First-principles data

Hf6VN7 (space group R-3); r2SCAN; net moment: 0.0 μB per atom
Ag2CuAsS4 (space group #121); HSE06; net moment: 0.0 μB per atom